Computed values

Q: What does r2SCAN+rVV10 give for a Cu_Co center in Co4B6O13 [I-43m, cubic] (sublattice concentration 1/8) (remark: not the ground state)?
A: The net spin moment of the cell is 22 μB and the largest spin moment on one atom is 2.615 μB.

Q: What does r2SCANh give for a Na_Cd center in CdAl2SnO6 [R3, rhombohedral] (sublattice concentration 1/7) (remark: doubtful)?
A: The net spin moment of the cell is 1 μB.

Q: What does DFT-PBEsol give for Sc substituting for Cd in rock-salt CdS [Fm-3m] (1 in 16) (remark: doubtful)?
A: The net spin moment of the cell is 0.467 μB and the largest spin moment on one atom is 0.019 μB.

Task: estimate the DFT-PBEsol result for a Pt_Cu center in chalcopyrite CuAlSe2 (sublattice concentration 1/8) (remark: doubtful).
Answer: net spin moment of the cell 0.006 μB and largest spin moment on one atom 0.001 μB

Task: estimate the DFT-HSE06 result for a Bi_Si center (site 1 of 4) in Ge3Si [P3m1, trigonal] (sublattice concentration 1/12) (remark: doubtful).
Answer: net spin moment of the cell 1 μB

Task: estimate the DFT (LDA) result for a Va_Sb× center (next to 2 Al and 2 In) in In3Al2Sb5 [I-4m2, tetragonal] (supercell of 30 atoms) (remark: doubtful).
Answer: net spin moment of the cell 0.000 μB and largest spin moment on one atom 0.000 μB

Task: estimate the DFT-PBEsol result for a Cd_Ga center (site 4 of 4) in Ga4Al2BP7 [R3m, rhombohedral] (sublattice concentration 1/16) (remark: doubtful: the moment doesn't fit the electron count, so bands are partly filled on this k-mesh).
Answer: net spin moment of the cell 0.556 μB and largest spin moment on one atom 0.085 μB

Task: estimate the DFT-r2SCAN result for Mg substituting for Mo in scheelite-type SrMoO4 [I41/a] (1 in 4).
Answer: net spin moment of the cell 4 μB and largest spin moment on one atom 0.727 μB

Task: estimate the r2SCAN+D3(BJ)-ATM result for a P_S center (site 2 of 3) in Zr2TiS6 [P-3m1, trigonal] (sublattice concentration 1/24) (remark: doubtful: the moment doesn't fit the electron count, so bands are partly filled on this k-mesh).
Answer: net spin moment of the cell 0.555 μB and largest spin moment on one atom 0.134 μB

Q: What does PBEsol+SOC give for a H_O center (site 3 of 3) in MgSeO4 [Pnma, orthorhombic] (sublattice concentration 1/32)?
A: The net spin moment of the cell is 1 μB, the largest spin moment on one atom is 0.271 μB and the largest orbital moment on one atom, in size is 0.002 μB.

Task: estimate the rVV10 result for a La_Zr center in ZrS3 [P21/m, monoclinic] (sublattice concentration 1/8).
Answer: net spin moment of the cell 1 μB and largest spin moment on one atom 0.078 μB

Q: What does DFT-PBEsol give for Rh substituting for Fe (site 2 of 2) in FeSi2 [Cmce] (1 in 8)?
A: The net spin moment of the cell is 0.998 μB and the largest spin moment on one atom is 0.235 μB.

Q: What does r2SCAN+D3(BJ) give for an Al_As× center (site 5 of 7) in InGa4Al2As7 [R3m, rhombohedral] (supercell of 42 atoms) (remark: doubtful: the moment doesn't fit the electron count, so bands are partly filled on this k-mesh)?
A: The net spin moment of the cell is 0.993 μB and the largest spin moment on one atom is 0.124 μB.

Task: estimate the DFT-PBEsol result for a Co_Ti× center (next to 4 Co, 1 Rh and 9 Ti) in Ti4RhCo [P4/mmm, tetragonal] (supercell of 24 atoms) (remark: doubtful).
Answer: net spin moment of the cell 2.101 μB

Task: estimate the PBEsol+D3 result for a Va_In× center in Li2InAlSe4 [I-42m, tetragonal] (supercell of 40 atoms).
Answer: net spin moment of the cell 1 μB and largest spin moment on one atom 0.375 μB

Q: What does DFT-r2SCAN give for a neutral P vacancy (site 3 of 7) in InGa3Al3P7 [R3m] (42-atom cell)?
A: The net spin moment of the cell is 1 μB and the largest spin moment on one atom is 0.091 μB.

Task: estimate the MGGAC result for Hg substituting for Tl in TlGaF6 [R-3] (1 in 4).
Answer: net spin moment of the cell 0.997 μB and largest spin moment on one atom 0.304 μB

Q: What does DFT-r2SCAN give for Fe substituting for Mg in BaMgBiF [P4/nmm] (1 in 8)?
A: The net spin moment of the cell is 4 μB and the largest spin moment on one atom is 3.414 μB.

Q: What does r2SCAN+rVV10 give for a Ge_Sb center in Cs2LiSb [Cmcm, orthorhombic] (sublattice concentration 1/8)?
A: The net spin moment of the cell is 1 μB and the largest spin moment on one atom is 0.288 μB.

Task: estimate the TASK result for a Cu_Si center (site 2 of 3) in HP2-SiS2 (sublattice concentration 1/12) (remark: doubtful: the moment doesn't fit the electron count, so bands are partly filled on this k-mesh).
Answer: net spin moment of the cell 0.554 μB and largest spin moment on one atom 0.108 μB

Task: estimate the DFT-r2SCAN result for a Va_Rb× center (next to 4 Au and 2 I) in Rb3AuI2 [I4/mmm, tetragonal] (supercell of 30 atoms).
Answer: net spin moment of the cell 1 μB and largest spin moment on one atom 0.098 μB

Q: What does PBEsol+D3(BJ) give for a Va_Mg× center (site 3 of 3) in SrMg3SnN4 [Cm, monoclinic] (supercell of 27 atoms)?
A: The net spin moment of the cell is 2 μB and the largest spin moment on one atom is 0.609 μB.

Task: estimate the PBEsol+SOC result for an In_Mo center (site 1 of 2) in beta-MgMoO4 (sublattice concentration 1/4).
Answer: net spin moment of the cell 2.999 μB, largest spin moment on one atom 0.753 μB and largest orbital moment on one atom, in size 0.002 μB

Q: What does DFT-r2SCAN give for N substituting for O (next to 4 Cd) in MgCd4O5 [I-4] (1 in 20)?
A: The net spin moment of the cell is 1 μB and the largest spin moment on one atom is 0.472 μB.